DFT results

Ru adatom on Ru(1 ML)/W(110), pseudomorphic | PBEsol (remark: not checked against measurements; the search for paths was incomplete; it may sink or react before it hops; the clean slab's structure differs between functionals; the added element's arrangement is assumed) | exchange-mechanism migration barrier of the adatom at the surface 0.099 eV
monoclinic HfO2, Cu-Zr pair (Cu_i–Zr_Hf), charge +2, spin 1/2, about C1 symmetry, nucleus: Hf with 7 O at 2.04 to 2.23 Å and 1 Cu at 2.55 Å, 2.55 Å from the atom with the most spin, the lower in isotropic coupling's size of 2 such | r2SCAN on HSE06 geometries (remark: hardly checked against measurements for such a metal; the isotropic part lacks core polarization) | A_iso(¹⁷⁷Hf) -5.86 MHz | axial part (A∥ − A_iso)/2 of the ¹⁷⁷Hf hyperfine tensor -0.32 MHz
cyclo[CCCCHCH] on Ru(10-15) + 8.9 O/nm², 1.35 nm² cell | RPBE//rev-vdW-DF2 (remark: the same calculation in rev-vdW-DF2 missed its lab check on clean surfaces; the layer rearranges into a higher form than its reference, and a lower one may exist; the search may have missed a lower arrangement of the layer) | E_f (vs. CH4(g), H2(g)) 8.72 eV | shift in adsorption energy vs. the clean surface (positive if weaker) 1.55 eV
AlN (space group P63mc), ordered alloy with Sb on 1 of 8 N sites, wurtzite structure, neutral Al8N7Sb cell of symmetry P3m1, in shear on (10-10) along [-12-10], other stresses relaxed | r2SCAN (remark: not checked against measurements; earlier instabilities weren't tested) | ideal shear strength (first maximum of the true stress) 9.75 GPa | engineering shear strain γ_m corresponding to the stress maximum 19.2 % | Δτ_ideal/τ_ideal(pure host) -51.0 %
interstitial B atom at the Σ9 (221)[1-10] symmetric tilt boundary of CsCl-structured RuAl, one solute atom per 0.80 nm² | PBEsol (remark: not checked against measurements; the fracture surfaces are metastable) | Rice-Wang strengthening energy per solute atom (positive = strengthening, negative = embrittling), solute in its most stable site on either fracture surface -0.41 eV
ZrCl4 adsorbed on fluorinated MgO(111), with 13.1 bridging F per nm², coverage 1.09 per nm², intact | RPBE-D3//r2SCAN+rVV10 (remark: not checked against measurements) | adsorbate binding energy E_b (more negative = stronger binding) -0.47 eV
the reaction Rh(CF3C(O)CC(CF3)O)(CO)2* → Rh(CO)2* + CF3C(O)CC(CF3)O* on Rh(111) | harmonic transition-state theory on RPBE//rev-vdW-DF2 (remark: the saddle has no imaginary mode on a rigid slab; the barrier may be far too high, as the path may not begin at the reactant's lowest pose) | 200 °C forward rate constant, log10(k/s⁻¹) 11.3 | 300 °C forward rate constant, log10(k/s⁻¹) 11.6 | 400 °C forward rate constant, log10(k/s⁻¹) 11.8
Si, N-Al pair (N_Si–Al_Si), charge -1, Cs symmetry, local vibrational mode: the 2nd highest of 2 | HSE06 at r2SCAN's lattice | harmonic vibrational frequency (64-site supercell, single k-point) 640 cm^-1
alpha-Al2O3 (space group R-3c), Si-N pair (Si_Al–N_O), charge -1, spin 1/2, about C1 symmetry, nucleus: Al with 6 O at 1.84 to 1.97 Å, 3.34 Å from the atom with the most spin | r2SCAN on HSE06 geometries (remark: this charge is never the stable one) | e²qQ/h of ²⁷Al 2.18 MHz | Voronoi atomic spin population ρ 0.006 electrons
alpha-quartz SiO2, P-Mg pair (P_Si–Mg_Si), net spin 0 μB at charge +1 and 1 μB at charge 0, in a metastable form at charge 0 | r2SCAN (remark: it has rearranged away from the named sites; the spin is unsure; one charge would lose its carrier to a band; such values missed their lab check) | E(q = 0, R_eq of q = +1) − E(q = 0, R_eq of q = 0) 5.34 eV
Cu (space group Fm-3m), ordered alloy with manganese at a site fraction x = 1/16 on the copper sublattice, neutral Cu15Mn cell of symmetry Im-3m | PBEsol | mean a-axis lattice parameter in terms of the host cell 3.578 Å
the reaction TaI5* → TaI4* + I* on Al-terminated Al3Ta(110) precovered with 3.6 CH3CH(CH2)CH3 per nm², 1.4 nm² cell | rev-vdW-DF2 (remark: this method missed its lab check on clean surfaces' barriers; the layer rearranges into a higher form than its reference, and a lower one may exist) | barrier height from the adsorbed reactant to the transition state 0.06 eV
beta-Ga2O3, Sn-Mg pair (Sn_Ga–Mg_Ga), in its lowest form at each charge | HSE06 (remark: the supercell may bias an open shell's anisotropy; not checked against measurements) | strain derivative of the defect formation energy, dE_f/dε, for biaxial tension in the (001) plane, q = +1, E_F at the VBM -155 meV/% | ∂E_form/∂ε for [100] uniaxial loading with free lateral relaxation, tensile strain positive, charge +1, Fermi energy at the VBM -32 meV/%
excess nitrogen atom in a-W4N, mean over cells | r2SCAN (remark: not checked against measurements; the glass itself settled at a site, which makes this unsure; a learned potential made the glass) | ZPVE correction to the minimum-site solution energy, N2 gas reference 0.03 eV
Ru at the Σ11 (113)[1-10] symmetric tilt grain boundary in bcc Mo, substituting for Mo, 1.01 solute atoms per nm² | PBEsol + Landauer transport (remark: the same calculation in r2SCAN missed its lab check on pure metals' clean boundaries; may not be converged) | solute-induced increase in specific grain boundary resistance 0.025 fΩ m² | specific resistance 0.842 fΩ m² | average probability of electron reflection 51.5 % | ballistic Landauer conductance per unit area 0.6116 ×10¹⁵ S/m²
am-In2O3, O atom (bonded to 4 In; 3.97 Å from the defect) at an O vacancy (charge +2; the missing O was bonded to 3 In; nearest metals In at 2.2 Å, In at 2.4 Å, In at 2.6 Å, In at 3.0 Å and In at 3.4 Å) | r2SCAN (remark: such values missed their lab check; a learned potential made the glass) | C_Q(¹⁷O) 2.01 MHz | η (EFG) 0.61
reaction Ir(C2H4)2(Cp)* → Ir(cyclo[CCHCHCHCH])(C2H4)2* + H* on Si-terminated IrSi(011) (axes b < a < c) | rev-vdW-DF2 (remark: this method missed its lab check; the barrier may be far too high, as the path may not begin at the reactant's lowest pose) | barrier height from the adsorbed reactant to the transition state 1.22 eV
amorphous 5:1:6 indium-gallium-zinc oxide, 36 Zn atoms, defect-free, quenched sample 7 | r2SCAN (remark: not checked against measurements; a learned potential made the glass) | mean initial-state ΔE_B(Zn 1s) for the 27 sites with Zn–O coordination number 4 (zero at the mean of all Zn sites) 0.07 eV | mean initial-state ΔE_B(Zn 1s) for the 8 sites with Zn–O coordination number 5 (zero at the mean of all Zn sites) -0.19 eV
nitrided SiO2 on Si(001), O atom (bonded to 2 Si at 1.64 to 1.65 Å with an angle of 127°; 2.8 Å from the defect's centre; 1.9 Å into the amorphous SiO2 from the interface) at a Si dangling bond (backed by three Si) with added OH (charge 0; 0.1 Å into the Si from the interface) in a stack | r2SCAN ΔSCF on HSE06 geometries (remark: atoms' shifts narrowly missed their lab check; one small model of the interface) | O 1s core-level shift relative to the same atom in the defect-free structure 0.33 eV
am-InGaZnO4, Zn atom (bonded to 3 O; 3.50 Å from the defect) at an O vacancy holding one H (charge -1; as H on metal; the missing O was bonded to 2 Ga and 1 Zn; nearest metals Ga at 1.4 Å, Zn at 1.9 Å, Ga at 2.3 Å, Ga at 3.0 Å and Zn at 3.4 Å) | r2SCAN (remark: not checked against measurements; a learned potential made the glass; it may ionize in a larger cell; metals trap two of the electrons, and in HSE06 such forms are almost never as stable as charge +1; without the cell's charged background, about 0.2 eV higher per unit of positive charge; with the core hole its sign may differ) | initial-state chemical shift of the Zn 1s binding energy from its mean in the defect-free film 0.67 eV | Zn 1s binding energy shift without final-state effects, relative to the same atom in the absence of the defect -0.13 eV
gaseous Te(NEtMe)2, name: bis(ethylmethylamido)tellurium | r2SCAN-D4//ωB97X-D3(BJ) (remark: not checked against measurements) | vertical ionization potential 7.35 eV | EA (adiabatic) 0.75 eV | first VDE of the corresponding monoanion 1.65 eV
rearranged fluorinated (0001) surface of hexagonal La2O3, with F, after uptake of 3.3 HF per nm², removal of one surface atom as H2O(g), 1.20 nm² cell | rev-vdW-DF2//r2SCAN+rVV10 (remark: not checked against measurements; a rebuilt layer, which a real surface needn't reach; an upper bound) | energy required for removal at the least strongly held site found, any ligands being taken from the surface 1.25 eV
an O vacancy with 2 N in place of 2 O beside it near the interface of amorphous ZrO2 on amorphous Al2O3, 0.1 Å into the amorphous Al2O3 from interface 1 | TASK (remark: one site in one model; the defect moves or rebonds away from this site; includes a wider rearrangement of the stack; the same calculation in HSE06 missed its lab check) | Fermi level above the amorphous ZrO2 VBM at which charge states 0 and -2 have equal formation energy 3.99 eV
TiSi (space group Pnma), Cu in solid solution, rich limits set by the pure elements or spontaneous vacancies, ignoring other compounds | optB86b-vdW on r2SCAN geometries (remark: the same calculation in r2SCAN missed its lab check; this route is in doubt) | equilibrium activation energy Q for diffusion via Si vacancies in the Ti-rich limit, measured from its lowest-energy site 4.06 eV | Q (V_Si mechanism, equilibrium, Si-rich, from the most stable site) 5.60 eV
amorphous gallium zinc oxide with an atomic Ga:Zn ratio of 2:1, O atom (bonded to 3 Ga; 3.62 Å from the defect) at an O vacancy with one H 3.0 Å away (charge -1; as H on metal; the missing O was bonded to 2 Ga and 2 Zn; the metals nearest to the vacant site are Ga at 1.1 Å, Ga at 1.7 Å, Zn at 2.5 Å, Ga at 3.2 Å and Zn at 3.4 Å) | LAK on r2SCAN geometries (remark: such values missed their lab check; a learned potential made the glass; metals trap two of the electrons; includes a lasting rearrangement of the glass) | C_Q(¹⁷O) 5.83 MHz
polar orthorhombic HfO2 (space group Pca2_1) with 6.25% of the cations replaced by Al and 6.25% by Nb, (001) film at -2% biaxial strain, one quasi-random Hf28Al2Nb2O64 cell, uniform polarization reversal through the tetragonal structure | r2SCAN+rVV10 (remark: not checked against measurements; the tetragonal structure is distorted) | activation barrier for ferroelectric switching 79.5 meV per formula unit | energy offset of the reversed-polarization state from the starting state, without dopant migration 2.8 meV per formula unit | ½ΔP on switching, c-axis component 57.2 μC/cm2
4H-SiC, B-Al pair (B_C–Al_Si), 4H polytype, charge +1, spin 1/2, on the hexagonal site of Si and the quasi-cubic site of C, about Cs symmetry, nucleus: C with 4 Si at 1.87 to 1.90 Å, 3.13 Å from the atom with the most spin, mean of 2 alike | r2SCAN on HSE06 geometries (remark: this charge is never the stable one; probably depends on the cell's size; a mean over unlike nuclei or directions; in a test radical the isotropic part was over 25% off the all-electron value) | carbon-13 contact hyperfine coupling 8.59 MHz | axial component b of the carbon-13 hyperfine tensor (A∥ = a + 2b) 6.09 MHz
O interstitial near the amorphous Al2O3/amorphous In3GaZn2O8 interface, 2.7 Å into the amorphous In3GaZn2O8 from interface 1, bonded to 1 In + 1 O + 1 Zn at charge +1, bonded to 2 Ga + 1 In at charge -2 | HSE06 (remark: one site in one model; the defect moves or rebonds away from this site) | net spin moment, q = 0 0.00 μB | d_min of the O atom (bond to Ga, q = 0) 1.862 Å | IAO charge on the oxygen atom (q = 0) -0.95 e
amorphous gallium zinc oxide with an atomic Ga:Zn ratio of 5:1, O atom (bonded to 3 Ga and 1 Zn at 1.96 to 2.08 Å), defect-free, quenched sample 3 | HSE06 on r2SCAN geometries (remark: such values missed their lab check; a learned potential made the glass) | C_Q(¹⁷O) 1.95 MHz
Al(CH3)2 adsorbed on (110)-oriented, Al/Ni-terminated NiAl after prior adsorption of 7.5 CH3 per nm², 0.94 nm² cell | rev-vdW-DF2 (remark: this method missed its lab check on clean surfaces; the layer rearranges into a higher form than its reference, and a lower one may exist; an adsorbed state may be short-lived; the layer has a lower arrangement that the search missed) | reaction energy of formation from solid aluminum, gaseous CH4 and gaseous H2 1.03 eV | shift in adsorption energy vs. the clean surface (positive if weaker) 0.82 eV
CdTe, B dopant on a Cd site | HSE06 + a hydrogenic model with r2SCAN's band mass (remark: spin-orbit coupling matters here, and is left out; this method missed its lab check) | (+1/0) CTL above the VBM 1.56 eV | (+1/0) CTL below the CBM 0.01 eV
Ir(111) (clean), band of the skeletal bend at C bonded to Co, Ir and O (mixed with the symmetric Co-C stretch of CH bonded to two C and Co; skeletal bend at Ir bonded to C, Co and 9 Ir; the 3rd highest in wavenumber of 3 such; one mode per cell) at the reacting site after the step CoCp(CO)2 → Co(C5H5)(CO)* + CO*, 1.0 nm² cell | r2SCAN+rVV10 (remark: such values missed their lab check in r2SCAN+rVV10; the product may have lower forms) | harmonic vibrational wavenumber ν̃ 407 cm^-1 | harmonic frequency ω of the deuterated analog (D for H) 396 cm^-1